Calculated properties

r²SCAN run on trigonal PbSi2C3 (P3m1), Ga_Si (site 1 of 4), 1 out of 12 finished: cell parameter a = 3.291 Å, c lattice constant = 16.51 Å, ⟨d⟩ from the doped site to its 4 NNs = 2.080 Å, volume change per atom = 0.902 %
r²SCAN run on tetragonal ordered Cd0.4Hg0.4Zn0.2S (I-4m2) finished: cell parameter a = 4.081 Å, c lattice constant = 29.24 Å
r²SCAN run on BaCaZnS3 (Cmcm) finished: cell parameter a = 4.080 Å, b lattice parameter = 13.66 Å, c lattice constant = 10.60 Å
r²SCAN run on stannite-type Cu2HgSnSe4, Al_Sn, 1 out of 4 finished: cell parameter a = 5.811 Å, c lattice constant = 11.48 Å, ⟨d⟩ from the doped site to its 4 NNs = 2.414 Å, volume change per atom = -1.866 %
r²SCAN run on Pd6CuAs (I4/mmm) finished: cell parameter a = 4.101 Å, c lattice constant = 13.79 Å, crystallographic density D_x = 11.13 g cm⁻³, nearest-neighbor distance averaged over all atoms = 2.625 Å, minimum interatomic distance = 2.573 Å
HSE06 run on monoclinic MgC2O4 (P21/c), Ca_Mg, 1 out of 4 finished: cell parameter a = 5.553 Å, b lattice parameter = 5.168 Å, c lattice constant = 6.215 Å, ⟨d⟩ from the doped site to its 6 NNs = 2.336 Å, volume change per atom = 5.705 %
PBEsol run on ScIrAl2, (001)-oriented film, ~14 Å thick, indexed on the ordered crystal's axes finished: cell parameter a = 4.086 Å, b lattice parameter = 9.482 Å, nearest-neighbor distance averaged over all atoms = 2.538 Å, z_max − z_min of the atomic positions = 13.10 Å
HSE06 run on CaInO2Cl (C2/m) finished: cell parameter a = 11.18 Å, b lattice parameter = 3.943 Å, c lattice constant = 8.657 Å, crystallographic density D_x = 4.001 g cm⁻³, nearest-neighbor distance averaged over all atoms = 2.263 Å, interaxial angle β in the conventional cell = 104.6 degrees